First-principles data

With MS2, we obtain for Ba₂CaB₂S₆ (C2/m, #12) (remark: doubtful: it includes the strain energy of another functional's geometry) a formation energy from the elements of -1.53 eV/atom.